Compound & Case & Theory & Remark & Arrhenius activation energy of the reaction from the adsorbed state (250 °C) [eV] & Log10 of the rate constant of the reaction from the adsorbed state in s⁻¹ (250 °C) & Log10 of the reverse rate constant in s⁻¹ (250 °C) & Arrhenius activation energy of desorption of the gaseous product (250 °C) [eV] & Log10 of the rate constant of desorption of the gaseous product in s⁻¹ (250 °C) & Log10 of the reaction probability per collision (250 °C) \\
\hline
model SiOCH surface (methylated a-SiO2, 2.8 Si-CH3 and 1.4 OH per nm²) bearing O-MoOF3* formed from O-H* and MoOF4 with release of HF & reaction MoOF3* + H2 → MoHOF2* + HF, 1.45 nm² cell, gas at 10 Pa & transition-state theory on rev-vdW-DF2//r2SCAN+rVV10 & not checked against measurements; one patch of a glass that a learned potential made; the reference surface relaxed to a lower form; the slab may have a lower form & 1.49 & -3.1 & 6.3 & 0.48 & 11.0 & -16.8 \\